amorphous HfO₂-Nb₂O₅-ZrO₂ (30.4 mol% ZrO₂ and 17 mol% Nb₂O₅, balance HfO₂) | r2SCAN with HSE06's shift (remark: a learned potential made the glass) | calculated E_Tauc: 4.31 eV | n at 633 nm: 2.187